At the DFT (LDA) level, a (11-20)-oriented surface of ZnSiN2 (space group P3m1) (t_film = 6.2 Å) shows an electron affinity (EA) of 4.47 eV.
At the DFT-PBEsol level, a (001)-oriented surface of clinopyroxene MgGeO3 (space group C2/c) (t_film = 7.6 Å) shows an electron affinity (EA) of 4.85 eV.
At the DFT (r2SCAN) level, a (110)-oriented surface of B3 AlSb (t_film = 6.5 Å) shows an electron affinity (EA) of 4.87 eV. Measurements on the (110) surface of AlSb (F-43m) find an electron affinity of 3.65 eV (single crystal, (110) face, photoelectric threshold minus gap).
At the DFT (LDA) level, a (0001)-oriented surface of InGaO3 (space group R-3) (t_film = 9.3 Å) shows an electron affinity (EA) of 4.66 eV.